Calculated properties

KMgSbBr5Cl (#1)
functional: PBEsol
formation energy: -1.3 eV per atom

ruthenium diboride (RuB2) (#59)
functional: mTASK
density of states within about 0.4 eV of the Fermi level: 0.190 states/eV per atom

BaPdGe2 (R-3m), (11-20) surface, 12.8 Å film
functional: HSE12s
computed band gap: 0.0 eV

YbPdPb (#189), Au_Pd (next to 3 Pb and 6 Yb), doped with 16.7% gold
functional: revTPSS
remark: doubtful
density of states within about 0.4 eV of the Fermi level: 0.466 states/eV per atom

MgFeSn2O6 (#146), neutral Va_Sn (site 1 of 2), 40-atom supercell
functional: PBEsol
density of states within about 0.4 eV of the Fermi level: 0.103 states/eV per atom
spin polarisation near the Fermi level: -25.37 %
net spin moment of the cell: 20 μB
largest spin moment on one atom: 3.852 μB

Cs4Pb4I9Br3 (Pm)
functional: r2SCAN
formation energy: -1.4 eV per atom

chalcopyrite ZnSnP2 (I-42d), V substituting for Sn, 1 in 8
functional: WC
computed widest gap near the Fermi level: 0.223 eV
computed gap between filled and empty levels: 0.000 eV
measured: undoped ZnSnP2 (I-42d): band gap = 1.45 eV (298 K)

TiZnGa (P-6m2), (11-20) surface, 12.5 Å film
functional: PBEsol
density of states within about 0.2 eV of the Fermi level: 0.585 states/eV per atom

Mn5Al (#65)
functional: TM
remark: doubtful: it includes the strain energy of another functional's geometry
formation energy: -0.1 eV per atom

tantalum nitride (TaN) (#189), Ag_Ta (3-fold site), 1 of 18 replaced
functional: mTASK
density of states within about 0.4 eV of the Fermi level: 0.180 states/eV per atom

Sc2Pd3Al (#164), neutral Sc_Pd (next to 3 Al, 6 Pd and 5 Sc), 48-atom supercell, elemental reference states
functional: MACE-MPA-0 (machine-learned potential)
formation energy: 1.8 eV

B20 NiSi (P213), (001) surface, 11.2 Å film
functional: LDA
remark: doubtful: it includes the strain energy of another functional's geometry
surface energy: 1.1 J/m²

HfCu2Al (#194)
functional: PBEsol
elastic constant C33: 271.2 GPa
elastic constant C44: 77.95 GPa
Poisson's ratio (Hill average): 0.268
longitudinal speed of sound in a polycrystal: 5.212 km/s
transverse speed of sound in a polycrystal: 2.933 km/s
elastic Debye temperature: 396.0 K

Y2NiPdAs2 (#26)
functional: MS0
remark: doubtful
formation energy: -1.2 eV per atom

Mg3CdZn2S6 (#8), neutral Cd_Zn (site 2 of 2), 36-atom supercell, elemental reference states
functional: PBEsol
formation energy: 0.3 eV

Sc2ZrO (Cmmm), neutral Xe interstitial, 36-atom cell, from the pure elements
functional: r2SCAN
formation energy: 7.5 eV